DFT results

Ag<sub>2</sub>Al<sub>2</sub>CuPt [C2] by AM05 -> theoretical energy band gap 0.00 eV
CHf<sub>2</sub>N<sub>2</sub>Ta [I4mm] by WC -> theoretical energy band gap 0.00 eV